rev-vdW-DF2 predicts that zinc at the germanium position in GST-124 [R3m] (1 in 4) (remark: doubtful: it includes the strain energy of another functional's geometry) has a substitution energy E_sub of -0.2 eV.
HSE06+D3(BJ) gives Sb substituting for Se (site 4 of 7) in Hf3Ta2S3Se7 [P3m1] (1 in 21) a substitution energy E_sub of 2.8 eV.
SCAN+rVV10 gives chlorine at the oxygen position (site 3 of 3) in KBa3Nb4O12 [P4/mmm] (1 in 24) (remark: doubtful: it includes the strain energy of another functional's geometry) a substitution energy E_sub of 4.6 eV.
PBEsol gives aluminum at the germanium position (site 1 of 3) in RhGe4 [P3_121] (1 in 24) a substitution energy E_sub of -0.4 eV.
HSE06 predicts that gallium at the cobalt position (next to 12 Co) in Co7Al [Fm-3m] (1 in 28) (remark: doubtful: it includes the strain energy of another functional's geometry) has a substitution energy E_sub of -0.9 eV.
LDA gives selenium at the silicon position (site 1 of 2) in B3Si [Imma] (1 in 16) (remark: doubtful: it includes the strain energy of another functional's geometry) a substitution energy E_sub of 0.4 eV.
r²SCAN gives chlorine at the sulfur position (next to 4 Mg) in Mg3Cd3S2Se4 [P3m1] (1 in 8) (remark: doubtful) a substitution energy E_sub of 1.3 eV.
PBEsol gives germanium at the gold position in purple plague (AuAl2) (1 in 8) a substitution energy E_sub of 1.5 eV.
MACE-MPA-0 (machine-learned potential) predicts that zirconium at the tantalum position in tantalum monocarbide [P6_3/mmc] (1 in 18) has a substitution energy E_sub of 0.2 eV.
r²SCAN predicts that gold at the copper position in Ag2CuSnSe4 [I-4] (1 in 4) has a substitution energy E_sub of 0.8 eV.
HSE06 predicts that potassium at the cesium position in Cs2PtF4Cl2 [I4/mmm] (1 in 8) (remark: doubtful: it includes the strain energy of another functional's geometry) has a substitution energy E_sub of 0.3 eV.
HSE06 predicts that titanium at the yttrium position in double perovskite Ba2YSbO6 (1 in 4) has a substitution energy E_sub of 2.1 eV.